{"compound": "gas-phase insertion Pt(MeCp)(CH3)3 + SiHCl → Pt(SiHClCH3)(MeCp)(CH3)2", "method": "r²SCAN-D4//ωB97X-D3(BJ)", "remark": "the same calculation in ωB97M-V missed its lab check on transition metals' reaction enthalpies", "298 K reaction enthalpy [kJ/mol]": -347.3}